compound	symmetry	case	theory	energy relative to the unstrained structure [meV/atom]	average in-plane stress (σ<sub>xx</sub> + σ<sub>yy</sub>)/2 (tensile > 0) [GPa]
Sn3SiSe8	P-3m1	-0.75% biaxial strain in the (0001) plane	PET-MAD-S 1.6+D3(BJ) (machine-learned potential)	1.327	-1.057
SiGe<sub>5</sub>N<sub>8</sub>	Pm	+1.6% biaxial strain in the (001) plane	r²SCAN	7.012	5.947
Ag<sub>3</sub>Zn<sub>3</sub>Sn<sub>2</sub>	Pm	+0.5% biaxial strain in the (010) plane	MACE-MPA-0 (machine-learned potential)	0.117	0.185
zinc-blende SiGe	F-43m	-1.5% biaxial strain in the (001) plane	SevenNet-0 (machine-learned potential)	3.497	-1.720